DFT results

## fcc Cu Σ11 (332)[1$\bar{1}$0] symmetric tilt grain boundary containing Mn solute, substitutional at a Cu site 3.3 Å from the GB plane, one solute per 1.20 nm²
r2SCAN results
remark: this method missed its lab check
solute segregation energy, referenced to a substitutional site in bulk Cu (negative values favour segregation): -0.03 eV